Computed values

compound; system; method; remark; (0/2−) CTL above the VBM [eV]; rate of change with pressure of ET − EV for the (0/-2) level [meV/GPa]; pressure coefficient of the depth of the (0/-2) charge transition level below the conduction band edge [meV/GPa]
α-Al2O3; substitutional fluorine impurity at the oxygen site next to a substitutional fluorine impurity at the oxygen site, ground-state structure at each charge state q; DD-r²SCAN; not checked against measurements; 9.05; 14; 37